Simulation summary

PBEsol predicts that a Sb atom occupying an Al lattice site (SbAl) (next to 3 C) in rhombohedral Al8C3N4 (R-3m) (1-in-24 replacement) has a mean density of states in a window of roughly ±0.4 eV centred on EF of 0.107 states/eV per atom.

LDA+U gives monoclinic CsF4H4MnO2 (C2/c) a largest local magnetic moment (spin contribution) of 3.745 μ_B.

Stillinger-Weber (force field) gives a (0 1 0) slab of monoclinic Hg2SeTe2Zn (Cm) (thickness t = 8.8 Å) a surface energy per unit area of 0.55 J/m².

r2SCAN gives a neutral missing W atom (VW) (site 2 of 2) in tetragonal NbSi8W3 (P4/mmm) (supercell of 48 atoms) an average displacement of first-nearest-neighbor atoms away from the defect site of -0.042 Å and a largest displacement of a host atom of 0.052 Å.

N12 predicts that Zn substituting for Ga (5-fold site) in La2Cu4Ga3Sn (C222) (1 in 9) (remark: doubtful: it includes the strain energy of another functional's geometry) has a ΔE_sub of 0.84 eV.

WC gives a (10-10) slab of hexagonal Au5Cu (P-62m) (thickness t = 4.2 Å) a calculated band gap of 0.00 eV.

HISS+SOC predicts that trigonal InN6Sc4Y (P3m1) has a calculated largest Eg near the Fermi energy of 1.931 eV and a calculated E_gap (HOMO-LUMO) of 1.931 eV.

TASK predicts that a neutral missing Se atom (VSe) (site 2 of 3) in monoclinic Nb2PdSe6 (C2/m) (supercell of 27 atoms) has a mean density of states in a window of roughly ±0.4 eV centred on EF of 0.199 states/eV per atom.

LDA gives a neutral B interstitial in TiNiSi4 (C2/m) (36-atom cell) a mean density of states in a window of roughly ±0.4 eV centred on EF of 0.350 states/eV per atom.

PET-MAD-S 1.6 (machine-learned potential) predicts that Sr2N2F (C2/c) has a formation energy per atom of -1.70 eV per atom.

r2SCAN predicts that orthorhombic Al12CoCu (Cmmm) has an average distance d_avg from Co to the 12 nearest atoms of 2.603 Å.

PBEsol gives a (11-20) film of CoFe3Ni (roughly 7 Å in thickness, outermost Fe sites occupied by Al) an avg. NN distance rNN of 2.403 Å, an out-of-plane distance between the outermost atoms of 6.439 Å and a substituent–host NN distance in the slab of 2.394 Å.

r2SCAN predicts that a Ge atom occupying an Al lattice site (GeAl) in rhombohedral AlAsInSb (R3m) (1-in-7 replacement) has a ΔE_sub of 1.60 eV.

PBEsol predicts that Zr4SiC2 (Cmcm) has an elastic Debye temperature θD of 527.9 K.

r2SCAN gives a (1 1 0) slab of tetragonal Ge3Sn (I-42d) (10.4 Å film with H-terminated surfaces) a slab thickness between the outermost non-H nuclei of 8.421 Å and a smallest separation between two non-hydrogen atoms of 2.431 Å.

mBEEF predicts that a (1 1 0) slab of tetragonal AgRuTi4 (P4/mmm) (thickness t = 4.2 Å) has a workfunction of 4.06 eV.